Simulation summary

C25H28N2O12S2 [P1]
functional: r²SCAN+rVV10
VB1–VB2 splitting: 0.29 eV

Ba3Rh2Hg2 [C2/m]
functional: DFT (r2SCAN)
heat of formation: -0.43 eV/atom

Cs2AgAsSe4 [P-1]
functional: r²SCAN+rVV10
average Bader charge of Cs: 0.80 e
average Bader charge of Ag: 0.30 e
average Bader charge of As: 0.66 e
average Bader charge of Se: -0.64 e

YZrCo4 [F-43m]
functional: DFT (r2SCAN)
g(EF): 0.65 per eV per atom

Tl6SCl4 [P4/mnc]
functional: r²SCAN+rVV10 shifted to the HSE06 gap
RI (long-wavelength limit): 2.51
electronic dielectric constant: 6.30
refractive index at a wavelength of 589 nm: 2.79
long-wavelength birefringence: 0.122
birefringence (λ = 589 nm): 0.318
lowest photon energy with direct absorption coefficient α_dir ≥ 1 μm⁻¹: 2.32 eV

NaCl-type protactinium monocarbide
functional: DFT (r2SCAN)
dNN(Pa–C): 2.54 Å

Mg2Ni4Si3 [Cmce]
functional: DFT (r2SCAN)
unscreened free-electron (Drude) plasma energy: 3.97 eV
minimum unscreened plasma energy over polarizations: 3.52 eV
first (lowest) plasmon energy: 18.89 eV
localised surface plasmon Q factor (−ε1/ε2) for 633 nm light: 0.29
percentage of solar radiation absorbed by an opaque slab: 36 %
light transmittance τv of a 10 nm layer: 28 %

monoclinic cesium bisulfate
functional: DFT (r2SCAN)
magnitude of e²qQ/h at the H site: 0.161 MHz
highest H NQR frequency: 0.127 MHz
Vzz at the S nucleus: 5.75 ×10²¹ V/m²
EFG asymmetry (S): 0.45
magnitude of e²qQ/h at the S site: 9.65 MHz
highest S NQR frequency: 4.99 MHz

Li2MgVF6 [R3]
functional: r²SCAN+SOC
MAE/V: 0.0057 MJ/m³
magnetic anisotropy energy (MAE): 0.0037 meV per magnetic atom
spin-only saturation magnetization μ₀M_s: 0.34 T

LiYbAs [Pnma]
functional: DFT (r2SCAN)
volume per atom: 19.9 A^3/atom

AgCl3 [R-3m]
functional: r²SCAN+rVV10
minimum Cl–Cl interatomic distance: 2.31 Å
dNN(Ag–Cl): 2.70 Å

La5Pt2Ge5 [C2/m]
functional: DFT (r2SCAN)
resistivity × MFP, worst axis: 58.9 ×10⁻¹⁶ Ω m²

LaRhO3 [Cmcm]
functional: DFT (r2SCAN)
⟨V_Bader⟩(La): 16.3 Å³
⟨V_Bader⟩(Rh): 12.0 Å³
⟨V_Bader⟩(O): 11.1 Å³

C15H9NO4 [P-1]
functional: r²SCAN+rVV10
VB1–VB2 splitting: 0.23 eV

C18H24CuN12O10V2 [P-1]
functional: r²SCAN+rVV10
saturation magnetization: 0.018 T

Rb2TlCaCl5 [P4/mmm]
functional: hybrid DFT (HSE06)
calculated bandgap: 4.52 eV

Fr2WI6 [Fm-3m]
functional: r²SCAN+U+rVV10
magnitude of e²qQ/h at the I site: 715 MHz
highest I NQR frequency: 213 MHz

Cs2CaMnBr6 [P-3m1]
functional: r²SCAN+U+rVV10
dNN(Mn–Br): 2.71 Å
dNN(Ca–Br): 2.84 Å
dNN(Cs–Br): 3.82 Å

V5As [Cmmm]
functional: DFT (r2SCAN)
dip position in the reflection spectrum: 580 nm
R at the reflectance dip: 53 %

lead fluoroberyllate (PbBeF4) [I41/amd]
functional: r²SCAN shifted to the HSE06 gap
lowest photon energy with direct absorption coefficient α_dir ≥ 1 μm⁻¹: 7.25 eV
calculated absorption threshold measured from the band-gap energy: 0.18 eV
lowest photon energy with direct absorption coefficient α_dir ≥ 10 μm⁻¹: 7.25 eV
absorption coefficient at 589 nm from direct transitions: 0.00 per μm
limiting efficiency of a 0.5-micrometre-thick solar cell based on the direct absorption spectrum: 0.0 %

stannous sulfate (SnSO4) [P-1]
functional: r²SCAN+rVV10
elastic constant C11: 55.2 GPa
elastic constant C12: 29.9 GPa
elastic constant C13: 15.1 GPa
elastic constant C22: 63.2 GPa
elastic constant C23: 10.9 GPa
elastic constant C33: 44.5 GPa

Sr2Au7Ge [P-4m2]
functional: DFT (r2SCAN)
minimum Au–Au interatomic distance: 2.67 Å
dNN(Au–Ge): 2.76 Å
dNN(Sr–Au): 3.25 Å

CaCo4(TeO3)4Cl2 [C2/c]
functional: r²SCAN+U+rVV10
occupation n_3p per Cl atom: 5.7
occupied Cl 3p band center relative to the valence band maximum: -2.01 eV
occupation n_2p per O atom: 5.1
occupied O 2p band center relative to the valence band maximum: -3.34 eV

ZnNiPtO4 [Imma]
functional: r²SCAN+U
average Bader charge of Zn: 1.33 e
average Bader charge of Ni: 1.33 e
average Bader charge of Pt: 1.59 e
average Bader charge of O: -1.06 e